DFT results

Compound; System; Method; Remark; two-surface average ionization energy (IE) [eV]; χ (mean of both faces) [eV]; Computed energy band gap (counting any surface states) [eV]
a free-standing (110) film of 4 cation layers cut from non-polar orthorhombic (Pbcn) ZrO2; indexed on a 5.0 × 5.6 × 5.2 Å cell, bare; r2SCAN+rVV10; "not checked against measurements; the Pbcn crystal isn't quite a minimum; it may have no barrier to the lower form; only metastable; the k-mesh can miss a band edge"; 6.20; 1.98; 4.22
unsupported 6-cation-layer HfO₂ (110) slab cleaved from the tetragonal P42/nmc phase; indexed using lattice parameters 3.6, 3.6 and 5.2 Å, applied biaxial strain of +3%, nothing adsorbed, symmetry-restricted geometry; r2SCAN+rVV10; "not checked against measurements; keeps its phase only while its symmetry is held; the k-mesh can miss a band edge"; 7.09; 3.45; 3.64
a free-standing (001) film of 6 cation layers cut from tetragonal (P42/nmc) Hf0.5Zr0.5O2; indexed on a 3.6 × 3.6 × 5.2 Å cell, Hf and Zr in alternate planes, with 1 × (O replaced by 2 Cl) on each face per 26 Å² cell; HSE06 on r2SCAN+rVV10 geometries; "not checked against measurements; the film left that phase as it relaxed, and what it became depends on the search; the k-mesh can miss a band edge"; 8.97; 3.84; 5.13